Calculated properties

formula & space group & case & method & remark & energy of substitution [eV] \\
\hline
orthorhombic TaIr & Pmma, no. 51 & Ca substitutional on Ta (site 1 of 2), 1 in every 12 substituted & r²SCAN & - & 2.02 \\
Mg6GaAl & P4/mmm & Pb substituting for Al, 1 in 4 & r²SCAN & - & -0.38 \\
trigonal Cd2SeTe & P3m1, no. 156 & Cl substitutional on Te, 1 in every 9 substituted & DFT-LDA & doubtful: it includes the strain energy of another functional's geometry & -0.26 \\
tetragonal Li3MgAl4 & P-4m2, no. 115 & Cd substitutional on Li (14-fold site), 1 in every 12 substituted & PET-OMat-S (machine-learned potential) & - & 0.32 \\
monoclinic Ge8SSe5Te2 & Pm, no. 6 & P substitutional on Te (site 2 of 2), 1 in every 4 substituted & HSE & doubtful: it includes the strain energy of another functional's geometry & 1.13 \\
Pt2Si & I4/mmm & Ag substituting for Pt, 1 in 16 & MS-PBEl & doubtful: it includes the strain energy of another functional's geometry & 1.78 \\
tetragonal Fe2PtNi & I4/mmm, no. 139 & Zn substitutional on Fe, 1 in every 16 substituted & PET-OMat-S (machine-learned potential) & - & -0.25 \\
In4Al3P6Sb & P1 & Se substituting for P (site 1 of 6), 1 in 12 & DFT-LDA & doubtful: it includes the strain energy of another functional's geometry & 0.42 \\
monoclinic Pb5Sn2S5Se2 & Cm, no. 8 & Al substitutional on Pb (site 1 of 5), 1 in every 15 substituted & GGA-PBEsol & - & 0.02 \\
tetragonal Pt2PdAl & P4/mbm, no. 127 & Ga substitutional on Al, 1 in every 8 substituted & rev-vdW-DF2 & doubtful: it includes the strain energy of another functional's geometry & 0.91 \\
K2Mg2AsBi & P4mm & Ca substituting for Mg, 1 in 8 & MACE-MPA-0 (machine-learned potential) & - & -0.58 \\
hexagonal ZrZn3 & P6_3/mmc, no. 194 & Nb substitutional on Zr, 1 in every 6 substituted & GGA-PBEsol & - & 0.94 \\
trigonal Cd2HgSSe2 & P3m1, no. 156 & Te substitutional on Se (next to 1 Cd and 3 Hg), 1 in every 8 substituted & r²SCAN & - & 0.35 \\
TlSe-type InGaSe2 & - & Hg substitutional on Ga, 1 in every 8 substituted & HSE & doubtful: it includes the strain energy of another functional's geometry & 1.92 \\
AgCuTl2Cl6 & I4/mmm & Ga substituting for Tl, 1 in 8 & r²SCAN & doubtful: the cell's symmetry or starting geometry may have kept it from a lower structure & 1.30 \\
Co3CuAl4 & P2/m & Ni substituting for Cu, 1 in 4 & HSE & - & -0.67 \\
tetragonal IrNi3 & P4/mmm, no. 123 & Pt substitutional on Ir, 1 in every 8 substituted & GGA-PBEsol & - & -0.11 \\
InAl4PAs4 & Imm2 & Ga substituting for Al (site 2 of 4), 1 in 20 & PBEsol+D3(BJ) & doubtful: it includes the strain energy of another functional's geometry & 0.21 \\
monoclinic NbTe4 & C2/c, no. 15 & Co substitutional on Nb, 1 in every 6 substituted & N12 & doubtful: it includes the strain energy of another functional's geometry & 2.54 \\
Sc7AlN8 & Pmmm & C substituting for N (site 1 of 4), 1 in 16 & r2SCAN+D3(BJ)-ATM & - & 4.17 \\
tetragonal Zr5Ru & P4/mmm, no. 123 & Ti substitutional on Zr (site 3 of 3), 1 in every 20 substituted & HSE & - & 0.24 \\
tetragonal IrIn8O8 & I4/mmm, no. 139 & Ge substitutional on In (site 2 of 2), 1 in every 16 substituted & r²SCAN & - & -0.37 \\
orthorhombic TiGeTe4 & Cmc2_1, no. 36 & Sb substitutional on Te (site 4 of 4), 1 in every 24 substituted & PET-OMAD-S+D3(BJ) (machine-learned potential) & - & 0.53 \\
Ti3TaC2 & P63/mmc & F substituting for C, 1 in 16 & GGA-PBEsol & - & -2.11 \\
orthorhombic LaTaN2O & Fmm2, no. 42 & C substitutional on N (4-fold site), 1 in every 12 substituted & GGA-PBEsol & - & 3.77 \\
monoclinic Nb2VCN2 & Pm, no. 6 & P substitutional on C (site 1 of 2), 1 in every 4 substituted & HSE & - & 0.37 \\
monoclinic Ba2AuS3 & C2/m, no. 12 & Cu substitutional on Au, 1 in every 5 substituted & WC & doubtful: it includes the strain energy of another functional's geometry & -0.04 \\
triclinic BiTeO4 & P1, no. 1 & I substitutional on Te (3-fold site), 1 in every 8 substituted & rev-vdW-DF2 & doubtful: it includes the strain energy of another functional's geometry & 3.09 \\
GaPSe3Te & P1 & Si substituting for Ga, 1 in 6 & HSE & doubtful: it includes the strain energy of another functional's geometry & 1.83 \\
L21 HfNi2Al & - & Ti substitutional on Hf, 1 in every 8 substituted & r²SCAN & - & 0.03 \\
monoclinic SnSi10C & Pm, no. 6 & Al substitutional on Si (site 10 of 10), 1 in every 40 substituted & r²SCAN & - & 0.85 \\
rhombohedral Mg2RhAl3 & R-3m, no. 166 & Ru substitutional on Rh, 1 in every 4 substituted & MACE-MPA-0 (machine-learned potential) & - & 0.69 \\